Computed values

## calcium nickel palladium arsenide CaNiPdAs2 (I-4m2, no. 119)
r2SCAN results
real relative permittivity (n² − k²) at 633 nm: 1.7
imaginary permittivity ε″ at 633 nm: 10

## intermetallic La2Pd2In (Immm, no. 71)
r2SCAN results
real relative permittivity (n² − k²) at 633 nm: -3.8
imaginary permittivity ε″ at 633 nm: 16

## Ca4Ni3Ga (Pmm2)
r2SCAN results
real relative permittivity (n² − k²) at 633 nm: -3.7
imaginary permittivity ε″ at 633 nm: 14

## La2Pt4Ge3Si (P-4m2)
r2SCAN results
real relative permittivity (n² − k²) at 633 nm: -2.1
imaginary permittivity ε″ at 633 nm: 13

## intermetallic Mg3RhPd (Cmcm, no. 63)
r2SCAN results
real relative permittivity (n² − k²) at 633 nm: -7.9
imaginary permittivity ε″ at 633 nm: 15

## intermetallic In4Ga5Sn2 (P2/m, no. 10)
r2SCAN results
real relative permittivity (n² − k²) at 633 nm: -39
imaginary permittivity ε″ at 633 nm: 22

## intermetallic Y2NiPdGa4 (Amm2, no. 38)
r2SCAN results
real relative permittivity (n² − k²) at 633 nm: -1.9
imaginary permittivity ε″ at 633 nm: 20

## intermetallic Ti3Co2 (P4/mmm, no. 123)
r2SCAN results
real relative permittivity (n² − k²) at 633 nm: 8.8
imaginary permittivity ε″ at 633 nm: 19

## Y6C2Bi3 (I4/mmm, no. 139)
r2SCAN+rVV10 results
real relative permittivity (n² − k²) at 633 nm: 11
imaginary permittivity ε″ at 633 nm: 9.1

## intermetallic CaYIr4 (F-43m, no. 216)
r2SCAN results
real relative permittivity (n² − k²) at 633 nm: -17
imaginary permittivity ε″ at 633 nm: 37

## Ta3PdAg (I4mm)
r2SCAN results
real relative permittivity (n² − k²) at 633 nm: 5.3
imaginary permittivity ε″ at 633 nm: 24

## intermetallic HfZrAgAu (P4mm, no. 99)
r2SCAN results
real relative permittivity (n² − k²) at 633 nm: 8.8
imaginary permittivity ε″ at 633 nm: 21

## SrCa2YPt (P4/mmm)
r2SCAN results
real relative permittivity (n² − k²) at 633 nm: -6.0
imaginary permittivity ε″ at 633 nm: 13

## CrNi (P4/mmm)
r2SCAN results
real relative permittivity (n² − k²) at 633 nm: 16
imaginary permittivity ε″ at 633 nm: 34

## intermetallic AgAu2Zn3 (Cmmm, no. 65)
r2SCAN results
real relative permittivity (n² − k²) at 633 nm: -14
imaginary permittivity ε″ at 633 nm: 9.5

## intermetallic Ba2PdAl (R3m, no. 160)
r2SCAN+rVV10 results
real relative permittivity (n² − k²) at 633 nm: -8.4
imaginary permittivity ε″ at 633 nm: 8.6